Simulation summary

| Crystal | Symmetry | System | observed | Functional | Computed band gap [eV] |
|---|---|---|---|---|---|
| SnPtO$_{4}$ | Cmmm, No. 65 | +1.5% biaxial strain in the (100) plane, other dimensions held | - | HSE06 | 1.33 |
| scheelite-type yttrium orthovanadate | - | +2.4% biaxial strain in the (100) plane, other dimensions held | unstrained YVO4 (I41/amd): band gap = 3.7 eV (phosphor host, Eu activated) | PBEsol | 2.68 |
| BaCa2Hg4 | Immm | - | - | HSE06 | 0.00 |
| SrRh$_{4}$P$_{3}$ | P4/mmm, No. 123 | +3.6% shear strain between [110] and [001] | - | MS1 | 0.00 |
| La$_{2}$PtAuGa$_{4}$Al$_{8}$ | I4/mmm, No. 139 | - | - | PBEsol | 0.00 |
| V$_{5}$C$_{4}$N | R$\bar{3}$m, No. 166 | - | - | PBEsol+DMFT | 0.00 |
| K$_{2}$GeI$_{4}$ | I4/mmm, No. 139 | - | - | evGW0@r2SCAN | 1.52 |
| Co$_{9}$AgCu$_{2}$ | P$\bar{1}$, No. 2 | -0.5% biaxial strain in the (001) plane | - | HSE06 | 0.00 |